Computed values

formula, symmetry, system, theory, remark, association energy (isolated defects minus complex) for In_Hf′ + S_O•••• → (In_Hf-S_O)••• [eV], association energy (isolated defects minus complex) for In_Hf′ + S_O•• → (In_Hf-S_O)• [eV], association energy (isolated defects minus complex) for In_Hf′ + S_O× → (In_Hf-S_O)′ [eV]
monoclinic HfO2, P21/c, In on Hf's site next to S on O's site, HSE06, a level of In_Hf–S_O may be missing, 1.74, 1.01, 0.69